First-principles data

CoSnB2O6 (No. 148) was studied in GW (G₀W₀@r2SCAN), where its computed band gap equals 4.28 eV.

Pr12C6I17 (C2/c) was studied in r2SCAN+rVV10, where its nearest neighbours (C–C) equals 1.38 Å, its nearest neighbours (Pr–C) equals 2.33 Å and its nearest neighbours (Pr–I) equals 3.05 Å.

NiCuF5 (No. 71) was studied in r2SCAN+U, where its mean electron effective mass equals 7.90 m_e.

Within DFT (r2SCAN), GaYLa2 (No. 63) is found to have a mean Bader charge (La) of 0.67 e, a mean Bader charge (Y) of 0.72 e and a mean Bader charge (Ga) of -2.05 e.